Computed values

* Mg2Zn3SeTe4 (Cm, monoclinic), neutral V_Mg (next to 4 Te), 30-atom cell: r²SCAN+D3(BJ) (remark: doubtful: the moment doesn't fit the electron count, so bands are partly filled on this k-mesh) net magnetic moment of the simulation cell (spin only) 1.548 μB, largest atomic spin magnetic moment 0.238 μB
* ScAlIn2O6 (Cm, monoclinic): DFT-r2SCAN ρ 5.556 g/cm^3, mean nearest-neighbor separation 1.981 angstrom, cell length a 11.54 angstrom, b-axis length 3.154 angstrom, cell parameter along the c axis 6.773 angstrom, β (conventional cell) 105.5 °